First-principles data

r2SCAN meta-GGA predicts that B2 CoAl (Pm-3m) has a rigidity modulus of 137 GPa and a modulus of elasticity in tension of 327 GPa. Experimentally, it has a Young's modulus of 294 GPa (B2).